formula  space group  functional  principal EFG component V_zz at I [10²¹ V/m²]  iodine quadrupole asymmetry parameter  highest ν_NQR(¹²⁷I) [MHz]
SnI₂Cl₆  I4/m, tetragonal  r²SCAN  193.72  0.08  965.5
NICl  C2/m, monoclinic  r2SCAN+rVV10  188.07  0.04  938.3